- NbAuAl2 (P4/mmm), +1% isotropic strain within the (100) plane: rMS-RPBEl atomic volume 16.3 Å^3/atom